Computed values

Crystal, Space group, Functional, Result
Heusler ScPd2Al, Fm-3m, mBEEF, N(E) within ~0.2 eV of EF 0.440 states/eV per atom; average band velocity magnitude at EF 6.919 10⁵ m/s
PbN3Br, Pnma, PET-MAD-S 1.6 (machine-learned potential), bulk modulus B 30 GPa